DFT results

Compound  Case  Functional  Remark  E_t − E_v (0/-1), GaAs [eV]
As dangling bond (backed by two Ga and one As) with added F near the interface of Al2O3 on As-terminated GaAs(001)  1.2 Å into the GaAs from interface 2, the lower As-terminated (001) face of GaAs against Al2O3  TASK  one site in one model; a metastable level in HSE06; a lower structure may be missing; the passivant doesn't stay bonded at the defect; the defect moves or rebonds away from this site; the same calculation in HSE06 missed its lab check  0.65